Q: What does r2SCAN+rVV10 give for the (110) facet of cubic boron phosphide?
A: The surface energy γ is 2.32 J/m2.